Calculated properties

LAK on r2SCAN geometries run on amorphous InGaZnO4 of low density (5.53 g/cm³), O atom (bonded to 2 In and 1 Ga; 3.45 Å from the defect) at an O vacancy holding one H (charge +1; as H on metal; the missing O was bonded to 2 In and 1 Ga; nearest metals Ga at 2.0 Å, In at 2.1 Å, In at 2.7 Å, Ga at 3.0 Å and Zn at 3.3 Å) (remark: such values missed their lab check; a learned potential made the glass) finished: quadrupole coupling C_Q of ¹⁷O = 4.78 MHz